Relaxed structures from a DFT study of C on O's site next to Zn on Ga's site in Ga2O3 (C2/m)

They can include metastable forms and reference structures, such as a clean host or a free molecule. Learned potentials proposed many of the starting structures, and made any amorphous part.

A periodic cell (CGa67O101Zn, charge +3), relaxed in HSE06:
170
Lattice="-3.3664 -4.563 -11.2802 -1.3865 -12.168 5.6401 -10.8923 6.084 -5.6401" pbc="T T T"
Ga -13.561 1.505 -15.284
O -13.066 -4.584 -13.512
O -13.081 -1.525 -13.508
O -13.088 1.498 -13.509
Ga -10.177 -3.002 -12.967
Ga -10.197 0.069 -12.935
O -9.216 -1.474 -12.667
O -9.227 -4.543 -12.62
Ga -13.452 -6.092 -12.367
Ga -13.431 -3.035 -12.397
Ga -13.414 -0.024 -12.334
O -5.411 -4.558 -11.675
O -11.537 -3.025 -11.683
O -11.544 0.009 -11.635
O -11.541 -6.091 -11.545
O -13.58 -4.559 -11.01
O -13.597 -7.574 -10.889
O -7.466 -6.077 -10.904
O -7.483 -3.059 -10.922
O -13.586 -1.544 -10.919
Ga -11.68 -7.736 -10.397
Ga -11.698 -4.438 -10.347
Ga -5.583 -3.054 -10.251
Ga -11.728 -10.661 -10.218
Ga -5.567 -6.085 -10.227
Ga -11.717 -1.522 -10.204
Ga -11.711 1.461 -10.216
O -9.846 -7.577 -9.866
O -3.656 -6.092 -9.935
O -9.802 -1.535 -9.908
O -9.811 1.508 -9.911
O -9.852 -4.581 -9.835
Ga -8.818 -9.107 -9.608
Ga -8.801 -6.08 -9.629
Ga -8.817 -3.05 -9.619
Ga -8.82 -0.012 -9.615
O -12.045 -12.16 -9.075
O -12.061 -9.068 -9.085
O -5.92 -7.589 -9.052
O -5.896 -4.566 -9.075
O -12.029 -3.051 -9.063
O -5.934 -1.543 -9.09
O -12.069 -0.029 -9.052
O -12.076 2.95 -9.01
O -12.343 -5.801 -8.826
O -8.316 -9.117 -7.85
C -13.195 -5.52 -7.934
O -8.366 -12.14 -7.831
O -8.404 -6.024 -7.831
O -8.334 -3.037 -7.844
O -8.342 -0.009 -7.846
Ga -5.47 -13.669 -7.266
Ga -5.488 -10.635 -7.314
Ga -11.567 -8.963 -7.299
Ga -5.436 -7.608 -7.286
Ga -5.377 -4.576 -7.316
Ga -11.406 -3.249 -7.277
Ga -5.509 -1.565 -7.32
Ga -11.589 -0.081 -7.283
Ga -11.58 2.986 -7.236
Zn -10.799 -5.64 -7.128
O -10.623 4.55 -7.065
O -4.475 -12.149 -7.001
O -10.629 -10.551 -7.024
O -4.463 -9.14 -6.988
O -10.526 -7.501 -6.995
O -4.424 -6.103 -7.007
O -4.448 -3.035 -6.99
O -10.595 -1.598 -6.989
O -10.606 1.459 -6.986
Ga -8.704 -13.673 -6.693
Ga -8.716 -10.622 -6.684
Ga -8.658 -7.62 -6.679
O -13.031 -5.896 -6.723
Ga -2.524 -3.104 -6.712
Ga -8.693 -1.507 -6.679
Ga -8.696 1.512 -6.693
Ga -8.484 -4.504 -6.644
O -6.828 -13.694 -6.005
O -6.8 -10.638 -5.992
O -12.942 -9.045 -5.999
O -6.791 -7.589 -5.995
O -6.704 -4.567 -5.99
O -6.802 -1.535 -5.985
O -6.809 1.531 -6.006
O -8.874 -12.158 -5.28
O -8.847 -9.121 -5.272
O -8.835 -6.04 -5.275
O -2.688 -4.556 -5.284
O -8.817 -3.065 -5.268
O -8.842 -0.012 -5.276
O -8.858 3.05 -5.295
O -2.677 -1.511 -5.179
Ga -7.017 -12.177 -4.597
Ga -6.979 -9.124 -4.59
Ga -6.916 -6.098 -4.57
Ga -6.923 -3.026 -4.556
Ga -6.964 0.002 -4.592
Ga -6.967 3.054 -4.608
Ga -13.095 -7.765 -4.458
O -11.184 -4.574 -4.401
O -5.049 -15.233 -4.307
O -5.095 -12.205 -4.301
Ga -4.152 -10.673 -4.293
O -11.2 -7.621 -4.305
O -5.007 -6.101 -4.251
O -5.022 -3.048 -4.251
O -11.18 -1.536 -4.265
O -5.026 -0.003 -4.307
O -11.19 1.517 -4.253
O -5.05 -9.126 -4.232
Ga -4.094 -13.718 -3.977
Ga -10.199 -9.146 -3.992
Ga -4.015 -7.618 -3.961
Ga -10.202 -6.102 -4.002
Ga -4.03 -4.571 -3.981
Ga -10.185 -3.056 -3.999
Ga -10.194 -0.003 -3.997
Ga -10.195 3.039 -3.997
Ga -4.088 -1.526 -3.912
O -7.268 1.531 -3.453
O -7.316 -10.644 -3.445
O -7.284 -7.611 -3.423
O -7.265 -4.567 -3.441
O -7.273 -1.513 -3.406
O -3.375 -10.91 -2.521
O -3.736 -13.694 -2.172
O -9.753 -9.139 -2.219
O -3.597 -7.619 -2.173
O -9.769 -6.097 -2.233
O -3.602 -4.545 -2.197
O -9.752 -3.061 -2.211
O -3.585 -1.509 -2.171
O -3.599 1.53 -2.224
Ga -6.895 -10.626 -1.677
Ga -6.81 -7.622 -1.652
Ga -6.796 -4.578 -1.679
Ga -6.833 -1.507 -1.627
O -5.933 -12.17 -1.41
O -5.787 -9.168 -1.408
O -5.829 -6.1 -1.358
O -12.01 -4.562 -1.435
O -5.862 -3.035 -1.332
Ga -10.078 -7.623 -1.068
Ga -10.105 -4.598 -1.08
Ga -3.922 -6.045 -1.048
Ga -3.936 -3.037 -1.024
Ga -3.939 0.018 -1.032
Ga -3.954 -8.988 -0.896
Ga -4.198 -12.33 -0.842
O -2.068 -9.181 -0.377
O -8.176 -7.617 -0.379
O -2.051 -6.099 -0.353
O -8.187 -4.592 -0.417
O -2.049 -3.049 -0.333
O -4.099 -10.695 0.291
O -10.232 -6.075 0.34
O -4.104 -7.581 0.414
O -4.11 -4.545 0.373
Ga -2.213 -10.514 1.107
Ga -2.185 -7.55 1.057
Ga -2.214 -4.537 1.067
O -6.416 -9.107 1.326
O -6.453 -6.054 1.368
Ga -5.472 -10.632 1.657
Ga -5.478 -7.571 1.692
O -2.464 -12.156 2.072
O -2.571 -9.07 2.231
O -2.554 -6.061 2.202
Ga -2.101 -12.178 3.934

A periodic cell (CGa67O101Zn, net moment 1 μB), relaxed in HSE06:
170
Lattice="-3.3664 -4.563 -11.2802 -1.3865 -12.168 5.6401 -10.8923 6.084 -5.6401" pbc="T T T"
Ga -13.55 1.517 -15.265
O -13.1 -4.57 -13.481
O -13.104 -1.525 -13.485
O -13.111 1.516 -13.488
Ga -10.212 -3.033 -12.942
Ga -10.173 0.025 -12.94
O -9.223 -4.557 -12.653
O -9.209 -1.526 -12.66
Ga -13.439 -6.092 -12.32
Ga -13.431 -3.047 -12.322
Ga -13.432 -0.002 -12.325
O -11.543 0.009 -11.652
O -11.549 -6.093 -11.622
O -5.405 -4.573 -11.649
O -11.55 -3.044 -11.641
O -13.609 -7.598 -10.928
O -7.463 -6.085 -10.909
O -13.592 -4.573 -10.904
O -7.46 -3.058 -10.914
O -13.595 -1.521 -10.917
Ga -11.713 1.541 -10.253
Ga -11.711 -10.627 -10.22
Ga -11.72 -7.612 -10.223
Ga -5.567 -6.085 -10.231
Ga -11.711 -4.573 -10.205
Ga -5.562 -3.047 -10.234
Ga -11.707 -1.515 -10.242
O -3.649 -6.085 -9.923
O -9.796 -4.571 -9.911
O -9.798 -1.531 -9.915
O -9.79 1.52 -9.917
O -9.804 -7.615 -9.835
Ga -8.807 -9.142 -9.614
Ga -8.807 -6.088 -9.613
Ga -8.809 -3.05 -9.623
Ga -8.807 -0.016 -9.635
O -12.059 -12.157 -9.076
O -12.06 -9.111 -9.131
O -5.902 -7.605 -9.074
O -5.901 -4.568 -9.078
O -12.053 -3.037 -9.076
O -5.898 -1.534 -9.071
O -12.039 0.016 -9.085
O -11.967 3.083 -9.066
O -12.03 -6.101 -9.03
O -8.305 -12.203 -7.852
O -8.299 -9.16 -7.855
O -8.362 0.005 -7.853
O -8.363 -6.099 -7.836
O -8.358 -3.045 -7.846
Ga -5.45 -13.693 -7.299
Ga -5.44 -10.658 -7.305
Zn -11.631 -9.127 -7.295
Ga -5.439 -7.612 -7.3
Ga -5.442 -4.566 -7.303
Ga -11.594 -3.05 -7.301
Ga -5.461 -1.525 -7.294
Ga -11.596 -0.002 -7.308
Ga -11.581 3.044 -7.28
Ga -11.627 -6.129 -7.236
O -4.451 -12.179 -7.022
O -10.536 -10.682 -6.991
O -4.454 -9.134 -7.01
O -4.458 -6.09 -7.012
O -10.619 -4.571 -7.014
O -4.465 -3.041 -7.009
O -10.61 -1.522 -7.016
O -10.607 1.517 -7.004
O -10.587 4.562 -7.033
Ga -8.682 -13.703 -6.682
Ga -8.668 -10.686 -6.689
Ga -8.628 -7.663 -6.701
Ga -8.691 -4.566 -6.687
Ga -2.563 -3.051 -6.701
Ga -8.696 -1.52 -6.69
Ga -8.7 1.524 -6.696
C -10.585 -7.533 -6.283
O -6.784 -13.716 -5.999
O -6.759 -10.693 -6.002
O -6.792 -7.609 -6.006
O -13.035 -6.051 -5.982
O -6.776 -4.536 -6.013
O -6.808 -1.509 -6.002
O -6.823 1.544 -6.015
O -13.032 -9.096 -5.933
O -8.828 -12.215 -5.263
O -2.728 -4.574 -5.267
O -8.856 -3.017 -5.277
O -2.811 -1.491 -5.261
O -8.861 0.007 -5.277
O -8.86 3.048 -5.292
O -8.731 -9.265 -5.226
O -8.757 -5.944 -5.224
O -10.927 -7.592 -4.874
Ga -6.944 -12.182 -4.59
Ga -6.914 -9.15 -4.571
Ga -13.268 -7.611 -4.649
Ga -6.926 -6.066 -4.583
Ga -6.974 -3.038 -4.6
Ga -6.992 0.011 -4.587
Ga -6.971 3.057 -4.589
O -5.033 -15.217 -4.271
O -5.031 -12.177 -4.266
O -5.02 -9.123 -4.272
O -5.032 -6.087 -4.267
O -11.185 -4.551 -4.291
O -5.068 -3.043 -4.256
O -11.191 -1.508 -4.276
O -5.09 0.027 -4.256
O -11.184 1.526 -4.268
Ga -4.045 -13.697 -3.975
Ga -4.051 -10.654 -3.979
Ga -10.098 -9.201 -4.031
Ga -4.035 -7.601 -3.975
Ga -10.106 -5.989 -4.009
Ga -4.064 -4.555 -3.978
Ga -10.203 -3.019 -3.988
Ga -4.135 -1.504 -3.957
Ga -10.2 0.007 -3.974
Ga -10.193 3.043 -3.977
O -7.259 -10.667 -3.415
O -7.284 -7.604 -3.437
O -7.27 -4.546 -3.422
O -7.302 -1.516 -3.427
O -7.324 1.535 -3.435
O -3.624 -13.68 -2.192
O -3.622 -10.634 -2.199
O -9.793 -9.094 -2.248
O -3.592 -7.597 -2.2
O -9.79 -6.113 -2.241
O -3.596 -4.548 -2.205
O -9.738 -3.046 -2.216
O -3.606 -1.515 -2.203
O -3.587 1.507 -2.205
Ga -6.836 -7.592 -1.658
Ga -6.821 -4.55 -1.654
Ga -6.842 -10.637 -1.641
Ga -6.847 -1.514 -1.649
O -5.854 -9.114 -1.362
O -5.839 -6.076 -1.373
O -11.984 -4.566 -1.378
O -5.876 -12.165 -1.349
O -5.85 -3.026 -1.334
Ga -3.984 -12.148 -1.053
Ga -3.942 -9.114 -1.037
Ga -10.076 -7.602 -1.03
Ga -3.93 -6.075 -1.045
Ga -10.074 -4.56 -1.049
Ga -3.935 -3.035 -1.038
Ga -3.942 0 -1.036
O -2.051 -9.124 -0.364
O -8.193 -7.6 -0.378
O -2.046 -6.077 -0.369
O -8.191 -4.572 -0.403
O -2.043 -3.037 -0.362
O -10.242 -6.086 0.34
O -4.126 -10.625 0.385
O -4.096 -7.601 0.367
O -4.096 -4.558 0.366
Ga -2.222 -10.646 1.037
Ga -2.211 -7.607 1.044
Ga -2.207 -4.565 1.049
O -6.449 -9.115 1.375
O -6.424 -6.093 1.358
Ga -5.468 -10.634 1.671
Ga -5.44 -7.609 1.667
O -2.438 -12.21 2.191
O -2.532 -9.136 2.203
O -2.534 -6.086 2.201
Ga -2.074 -12.172 3.991

A periodic cell (CGa67O101Zn, charge -1), relaxed in HSE06:
170
Lattice="-3.3664 -4.563 -11.2802 -1.3865 -12.168 5.6401 -10.8923 6.084 -5.6401" pbc="T T T"
Ga -13.562 1.51 -15.27
O -13.097 -4.576 -13.482
O -13.107 -1.533 -13.492
O -13.128 1.498 -13.494
Ga -10.219 -3.051 -12.943
Ga -10.216 -0.018 -12.948
O -9.216 -4.562 -12.658
O -9.225 -1.54 -12.657
Ga -13.426 -6.097 -12.313
Ga -13.446 -3.052 -12.326
Ga -13.463 -0.016 -12.328
O -5.4 -4.566 -11.655
O -11.569 -0.018 -11.655
O -11.543 -6.097 -11.62
O -11.561 -3.048 -11.648
O -13.579 -7.614 -10.897
O -7.455 -6.081 -10.92
O -13.595 -4.578 -10.904
O -7.461 -3.056 -10.909
O -13.613 -1.529 -10.922
Ga -11.735 1.52 -10.252
Ga -11.709 -10.635 -10.204
Ga -11.702 -7.604 -10.175
Ga -5.568 -6.087 -10.228
Ga -11.712 -4.571 -10.199
Ga -5.556 -3.037 -10.24
Ga -11.719 -1.521 -10.247
O -3.646 -6.094 -9.94
O -9.799 -4.553 -9.934
O -9.808 -1.526 -9.914
O -9.818 1.506 -9.932
O -9.784 -7.607 -9.804
Ga -8.786 -9.149 -9.598
Ga -8.789 -6.061 -9.6
Ga -8.809 -3.041 -9.61
Ga -8.811 -0.009 -9.639
O -12.075 -12.174 -9.085
O -5.887 -7.611 -9.077
O -5.864 -4.556 -9.093
O -12.065 -3.029 -9.078
O -5.884 -1.525 -9.073
O -12.063 0.008 -9.085
O -11.96 3.086 -9.094
O -12.011 -9.127 -9.022
O -12.009 -6.082 -9.017
O -8.224 -9.254 -7.89
O -8.224 -5.957 -7.891
O -8.363 0.019 -7.857
O -8.338 -12.207 -7.84
O -8.337 -3.002 -7.843
Ga -5.444 -13.692 -7.296
Ga -5.441 -10.664 -7.303
Ga -5.486 -7.619 -7.279
Ga -5.458 -4.568 -7.307
Ga -11.595 -3.023 -7.303
Ga -5.452 -1.52 -7.295
Ga -11.601 0.011 -7.312
Ga -11.584 3.054 -7.3
Ga -11.542 -9.107 -7.214
Ga -11.539 -6.103 -7.211
O -4.438 -12.184 -7.018
O -10.596 -10.701 -7.025
O -4.461 -9.136 -7.02
O -4.475 -6.096 -7.024
O -10.593 -4.51 -7.02
O -4.466 -3.043 -7.016
O -10.609 -1.499 -7.018
O -10.612 1.527 -7.017
O -10.588 4.569 -7.035
Zn -8.685 -7.606 -6.764
Ga -8.691 -13.699 -6.671
Ga -8.667 -10.657 -6.691
Ga -8.668 -4.555 -6.689
Ga -2.573 -3.064 -6.705
Ga -8.691 -1.505 -6.683
Ga -8.699 1.533 -6.708
C -10.648 -7.606 -6.404
O -6.781 -13.717 -6.001
O -6.745 -10.718 -5.996
O -13.026 -9.181 -5.988
O -13.02 -6.027 -5.983
O -6.753 -4.499 -5.991
O -6.792 -1.485 -6
O -6.812 1.547 -6.022
O -6.753 -7.611 -5.937
O -8.838 -12.232 -5.267
O -2.744 -4.584 -5.268
O -8.839 -2.981 -5.267
O -2.756 -1.512 -5.27
O -8.855 0.017 -5.28
O -8.859 3.044 -5.3
O -8.756 -9.372 -5.187
O -8.757 -5.845 -5.184
O -11.004 -7.606 -4.838
Ga -13.181 -7.604 -4.677
Ga -6.942 -12.169 -4.594
Ga -6.946 -9.129 -4.595
Ga -6.951 -6.081 -4.589
Ga -6.96 -3.04 -4.589
Ga -6.973 0.004 -4.595
Ga -6.969 3.047 -4.606
O -5.024 -15.214 -4.279
O -5.02 -12.184 -4.267
O -5.032 -9.127 -4.259
O -11.195 -4.552 -4.282
O -5.048 -3.023 -4.254
O -11.179 -1.526 -4.274
O -5.065 0.024 -4.258
O -11.177 1.514 -4.28
O -5.043 -6.084 -4.249
Ga -10.144 -9.186 -4.053
Ga -4.039 -13.698 -3.972
Ga -4.06 -10.651 -3.978
Ga -4.056 -7.603 -3.976
Ga -10.14 -6.03 -4.043
Ga -4.08 -4.554 -3.974
Ga -10.186 -3.041 -3.987
Ga -4.086 -1.499 -3.968
Ga -10.195 -0.007 -3.978
Ga -10.195 3.033 -3.984
O -7.225 -10.671 -3.41
O -7.316 -7.606 -3.417
O -7.234 -4.535 -3.397
O -7.291 -1.511 -3.422
O -7.313 1.527 -3.442
O -9.815 -9.094 -2.261
O -3.612 -13.693 -2.193
O -3.623 -10.631 -2.199
O -3.597 -7.596 -2.2
O -9.802 -6.109 -2.25
O -3.594 -4.546 -2.205
O -9.727 -3.055 -2.205
O -3.592 -1.513 -2.205
O -3.592 1.512 -2.2
Ga -6.836 -7.595 -1.658
Ga -6.819 -10.642 -1.642
Ga -6.816 -4.552 -1.629
Ga -6.84 -1.519 -1.645
O -5.838 -6.082 -1.358
O -11.977 -4.563 -1.368
O -5.852 -12.17 -1.339
O -5.85 -9.111 -1.346
O -5.844 -3.026 -1.312
Ga -3.952 -12.153 -1.058
Ga -10.072 -7.602 -1.051
Ga -3.941 -9.112 -1.034
Ga -3.929 -6.074 -1.042
Ga -10.064 -4.568 -1.047
Ga -3.927 -3.033 -1.036
Ga -3.935 0 -1.035
O -2.052 -9.109 -0.365
O -8.199 -7.604 -0.38
O -2.044 -6.077 -0.371
O -8.181 -4.573 -0.352
O -2.036 -3.037 -0.37
O -4.122 -10.616 0.388
O -4.095 -7.596 0.376
O -10.228 -6.077 0.357
O -4.09 -4.559 0.36
Ga -2.221 -10.647 1.039
Ga -2.201 -7.614 1.043
Ga -2.204 -4.57 1.054
O -6.433 -6.092 1.349
O -6.451 -9.112 1.379
Ga -5.462 -10.626 1.675
Ga -5.442 -7.602 1.674
O -2.448 -12.21 2.191
O -2.536 -9.136 2.209
O -2.503 -6.102 2.195
Ga -2.072 -12.165 3.983

A periodic cell (CGa67O101Zn, charge +3), relaxed in DD-r2SCAN (26.5% exact exchange):
170
Lattice="-3.3153 -4.5262 -11.2031 -1.3831 -12.0698 5.6015 -10.7797 6.0349 -5.6015" pbc="T T T"
Ga -13.401 1.493 -15.178
O -12.912 -4.546 -13.414
O -12.926 -1.511 -13.414
O -12.934 1.489 -13.416
Ga -10.064 -2.977 -12.876
Ga -10.082 0.069 -12.846
O -9.103 -1.461 -12.583
O -9.115 -4.506 -12.537
Ga -13.3 -6.041 -12.276
Ga -13.28 -3.008 -12.306
Ga -13.263 -0.022 -12.248
O -5.336 -4.52 -11.592
O -11.404 -2.999 -11.594
O -11.411 0.008 -11.552
O -11.41 -6.04 -11.46
O -13.433 -4.522 -10.925
O -7.394 -3.033 -10.853
O -13.452 -7.511 -10.815
O -7.377 -6.026 -10.834
O -13.44 -1.532 -10.846
Ga -11.554 -7.667 -10.314
Ga -11.569 -4.404 -10.27
Ga -5.498 -6.034 -10.158
Ga -5.513 -3.029 -10.183
Ga -11.599 -10.572 -10.149
Ga -11.588 -1.51 -10.133
Ga -11.583 1.451 -10.148
O -3.606 -6.043 -9.863
O -9.735 -7.514 -9.793
O -9.738 -4.542 -9.765
O -9.692 -1.521 -9.836
O -9.702 1.498 -9.839
Ga -8.692 -6.03 -9.56
Ga -8.707 -3.023 -9.553
Ga -8.712 -9.032 -9.541
Ga -8.714 -0.009 -9.548
O -11.922 -12.061 -9.012
O -11.94 -8.995 -9.02
O -5.855 -7.527 -8.99
O -5.833 -4.527 -9.012
O -11.906 -3.029 -8.994
O -5.872 -1.53 -9.03
O -11.947 -0.028 -8.991
O -11.952 2.929 -8.95
O -12.212 -5.769 -8.764
C -13.049 -5.482 -7.869
O -8.262 -12.041 -7.78
O -8.214 -9.042 -7.796
O -8.298 -5.975 -7.776
O -8.227 -3.007 -7.791
O -8.239 -0.006 -7.791
Ga -5.428 -10.549 -7.265
Ga -5.319 -4.537 -7.265
Ga -5.454 -1.551 -7.272
Ga -5.409 -13.557 -7.22
Ga -11.45 -8.892 -7.247
Ga -5.375 -7.545 -7.237
Ga -11.282 -3.221 -7.222
Ga -11.471 -0.079 -7.234
Ga -11.462 2.963 -7.188
Zn -10.681 -5.591 -7.066
O -4.418 -12.05 -6.953
O -10.513 -10.466 -6.978
O -10.413 -7.44 -6.952
O -4.368 -6.052 -6.962
O -10.508 4.515 -7.02
O -4.406 -9.066 -6.941
O -4.393 -3.006 -6.946
O -10.479 -1.582 -6.944
O -10.491 1.448 -6.941
O -12.879 -5.851 -6.661
Ga -2.488 -3.076 -6.664
Ga -8.606 -13.562 -6.649
Ga -8.618 -10.536 -6.637
Ga -8.56 -7.558 -6.634
Ga -8.396 -4.463 -6.6
Ga -8.595 -1.491 -6.631
Ga -8.601 1.502 -6.644
O -6.748 -13.581 -5.962
O -12.806 -8.975 -5.954
O -6.712 -7.526 -5.95
O -6.732 1.521 -5.959
O -6.721 -10.551 -5.948
O -6.628 -4.528 -5.944
O -6.724 -1.52 -5.939
O -2.656 -4.519 -5.251
O -8.767 3.027 -5.261
O -8.784 -12.058 -5.249
O -8.756 -9.044 -5.241
O -8.745 -5.988 -5.244
O -8.726 -3.037 -5.234
O -2.644 -1.499 -5.15
O -8.751 -0.01 -5.24
Ga -6.944 -12.077 -4.568
Ga -6.907 -9.046 -4.559
Ga -6.89 0.004 -4.56
Ga -6.893 3.03 -4.574
Ga -6.846 -6.044 -4.54
Ga -6.852 -3.001 -4.524
Ga -12.964 -7.699 -4.431
O -11.071 -4.538 -4.362
O -4.997 -15.11 -4.273
O -5.041 -12.105 -4.265
Ga -4.106 -10.583 -4.253
O -11.086 -7.556 -4.274
O -4.97 0 -4.277
O -4.998 -9.048 -4.199
O -4.955 -6.049 -4.22
O -4.969 -3.022 -4.219
O -11.067 -1.524 -4.231
O -11.078 1.504 -4.219
Ga -10.089 -9.07 -3.964
Ga -10.089 -6.052 -3.97
Ga -3.979 -4.533 -3.952
Ga -10.074 -3.03 -3.967
Ga -10.085 -0.003 -3.965
Ga -10.086 3.014 -3.967
Ga -4.045 -13.607 -3.949
Ga -3.966 -7.553 -3.935
Ga -4.037 -1.514 -3.887
O -7.251 -10.556 -3.424
O -7.219 -7.546 -3.399
O -7.2 -4.528 -3.414
O -7.205 -1.5 -3.381
O -7.2 1.52 -3.427
O -3.335 -10.82 -2.488
O -3.686 -13.578 -2.158
O -9.648 -9.063 -2.203
O -3.551 -7.556 -2.161
O -9.662 -6.046 -2.214
O -3.556 -4.508 -2.182
O -9.645 -3.034 -2.192
O -3.537 -1.496 -2.158
O -3.551 1.517 -2.211
Ga -6.836 -10.539 -1.668
Ga -6.735 -4.541 -1.665
Ga -6.747 -7.56 -1.642
Ga -6.773 -1.494 -1.614
O -5.878 -12.07 -1.405
O -5.728 -9.095 -1.403
O -5.769 -6.05 -1.351
O -11.89 -4.524 -1.427
O -5.802 -3.009 -1.324
Ga -9.978 -7.559 -1.058
Ga -10.004 -4.558 -1.068
Ga -3.881 -5.997 -1.04
Ga -3.895 -3.011 -1.017
Ga -3.897 0.018 -1.026
Ga -3.909 -8.92 -0.901
Ga -4.158 -12.227 -0.841
O -2.039 -9.106 -0.379
O -8.095 -7.554 -0.372
O -8.106 -4.551 -0.405
O -2.027 -6.048 -0.347
O -2.026 -3.023 -0.328
O -4.058 -10.609 0.283
O -10.138 -6.025 0.336
O -4.065 -7.522 0.403
O -4.073 -4.508 0.368
Ga -2.167 -7.489 1.048
Ga -2.192 -10.433 1.093
Ga -2.195 -4.5 1.059
O -6.357 -9.032 1.319
O -6.394 -6.003 1.361
Ga -5.413 -10.545 1.643
Ga -5.42 -7.508 1.678
O -2.451 -12.057 2.058
O -2.555 -8.998 2.211
O -2.54 -6.013 2.187
Ga -2.092 -12.078 3.905

A periodic cell (CGa67O101Zn, net moment 1 μB), relaxed in DD-r2SCAN (26.5% exact exchange):
170
Lattice="-3.3153 -4.5262 -11.2031 -1.3831 -12.0698 5.6015 -10.7797 6.0349 -5.6015" pbc="T T T"
Ga -13.387 1.504 -15.16
O -12.942 -4.535 -13.391
O -12.947 -1.514 -13.394
O -12.953 1.503 -13.396
Ga -10.095 -3.01 -12.856
Ga -10.058 0.023 -12.854
O -9.109 -4.521 -12.571
O -9.096 -1.515 -12.578
Ga -13.287 -6.044 -12.239
Ga -13.28 -3.024 -12.239
Ga -13.28 -0.003 -12.241
O -5.33 -4.537 -11.565
O -11.415 -3.022 -11.56
O -11.409 0.006 -11.57
O -11.414 -6.046 -11.544
O -13.463 -7.538 -10.861
O -7.374 -6.037 -10.838
O -13.446 -4.537 -10.837
O -7.371 -3.034 -10.844
O -13.447 -1.511 -10.848
Ga -11.583 -10.545 -10.155
Ga -11.592 -7.552 -10.161
Ga -5.496 -6.037 -10.161
Ga -5.49 -3.024 -10.165
Ga -11.578 -1.505 -10.173
Ga -11.584 1.526 -10.184
Ga -11.582 -4.536 -10.142
O -3.597 -6.036 -9.852
O -9.696 -7.555 -9.766
O -9.686 -4.536 -9.842
O -9.688 -1.52 -9.846
O -9.681 1.505 -9.849
Ga -8.702 -3.027 -9.558
Ga -8.7 -0.016 -9.57
Ga -8.701 -9.069 -9.547
Ga -8.701 -6.042 -9.547
O -11.944 -9.04 -9.077
O -11.937 -12.062 -9.015
O -5.837 -7.544 -9.011
O -11.911 -6.052 -8.976
O -5.836 -4.532 -9.016
O -11.929 -3.015 -9.016
O -5.833 -1.523 -9.009
O -11.916 0.013 -9.024
O -11.841 3.057 -9.005
O -8.203 -12.105 -7.799
O -8.199 -9.086 -7.8
O -8.262 -6.054 -7.782
O -8.257 -3.023 -7.794
O -8.26 0.004 -7.801
Ga -5.389 -13.582 -7.25
Ga -5.379 -10.573 -7.257
Zn -11.523 -9.064 -7.256
Ga -5.376 -7.551 -7.251
Ga -5.38 -4.53 -7.254
Ga -11.475 -3.028 -7.253
Ga -11.477 -0.005 -7.259
Ga -11.516 -6.079 -7.197
Ga -5.399 -1.514 -7.246
Ga -11.463 3.016 -7.231
O -4.393 -12.08 -6.979
O -4.395 -9.062 -6.965
O -4.398 -6.041 -6.967
O -10.504 -4.539 -6.972
O -4.407 -3.018 -6.964
O -10.493 -1.513 -6.972
O -10.491 1.502 -6.96
O -10.473 4.524 -6.987
O -10.422 -10.597 -6.949
Ga -2.522 -3.027 -6.653
Ga -8.603 1.51 -6.652
Ga -8.584 -13.593 -6.637
Ga -8.57 -10.6 -6.642
Ga -8.529 -7.602 -6.65
Ga -8.595 -4.531 -6.641
Ga -8.599 -1.509 -6.646
C -10.479 -7.473 -6.251
O -6.705 -13.605 -5.955
O -6.68 -10.606 -5.958
O -6.71 -7.549 -5.96
O -6.697 -4.501 -5.969
O -6.729 -1.498 -5.959
O -6.743 1.53 -5.972
O -12.892 -9.028 -5.892
O -12.896 -6 -5.94
O -8.767 3.021 -5.26
O -8.735 -12.115 -5.232
O -8.642 -9.186 -5.193
O -8.667 -5.904 -5.193
O -2.692 -4.539 -5.235
O -8.763 -2.997 -5.247
O -2.768 -1.482 -5.229
O -8.769 0.005 -5.247
O -10.828 -7.532 -4.832
Ga -6.869 -12.085 -4.56
Ga -13.116 -7.55 -4.62
Ga -6.851 -6.019 -4.553
Ga -6.898 -3.015 -4.571
Ga -6.916 0.009 -4.56
Ga -6.897 3.03 -4.56
Ga -6.839 -9.077 -4.54
O -11.072 -4.516 -4.262
O -4.977 -15.096 -4.24
O -4.975 -12.081 -4.235
O -4.964 -9.051 -4.24
O -4.976 -6.04 -4.235
O -5.011 -3.019 -4.225
O -11.078 -1.497 -4.246
O -5.032 0.025 -4.226
O -11.071 1.513 -4.237
Ga -3.998 -10.57 -3.952
Ga -9.998 -9.122 -4.005
Ga -10.005 -5.949 -3.984
Ga -4.011 -4.519 -3.95
Ga -10.093 -2.997 -3.963
Ga -10.082 3.017 -3.95
Ga -3.991 -13.589 -3.949
Ga -3.981 -7.542 -3.948
Ga -4.077 -1.493 -3.932
Ga -10.09 0.006 -3.949
O -7.189 -10.583 -3.392
O -7.214 -7.544 -3.413
O -7.2 -4.511 -3.4
O -7.233 -1.506 -3.406
O -7.253 1.52 -3.413
O -3.574 -13.57 -2.179
O -3.574 -10.551 -2.185
O -9.69 -9.022 -2.235
O -3.543 -7.537 -2.186
O -9.686 -6.066 -2.229
O -3.547 -4.512 -2.19
O -9.633 -3.024 -2.204
O -3.556 -1.503 -2.19
O -3.538 1.494 -2.191
Ga -6.776 -10.553 -1.63
Ga -6.769 -7.532 -1.648
Ga -6.754 -4.514 -1.645
Ga -6.782 -1.503 -1.642
O -5.791 -9.042 -1.355
O -5.776 -6.028 -1.367
O -11.865 -4.529 -1.372
O -5.814 -12.069 -1.343
O -5.787 -3.002 -1.329
Ga -3.941 -12.052 -1.045
Ga -3.899 -9.042 -1.031
Ga -9.977 -7.543 -1.024
Ga -3.887 -6.027 -1.037
Ga -9.974 -4.525 -1.045
Ga -3.891 -3.012 -1.031
Ga -3.898 -0.001 -1.029
O -2.026 -9.051 -0.36
O -8.111 -7.54 -0.373
O -2.021 -6.029 -0.362
O -8.108 -4.536 -0.4
O -2.018 -3.014 -0.355
O -10.147 -6.04 0.331
O -4.088 -10.54 0.378
O -4.059 -7.54 0.36
O -4.059 -4.522 0.36
Ga -2.202 -10.56 1.029
Ga -2.191 -7.546 1.036
Ga -2.187 -4.528 1.041
O -6.391 -9.042 1.367
O -6.367 -6.045 1.35
Ga -5.413 -10.549 1.66
Ga -5.384 -7.548 1.656
O -2.422 -12.112 2.175
O -2.518 -9.062 2.188
O -2.52 -6.038 2.185
Ga -2.065 -12.075 3.962
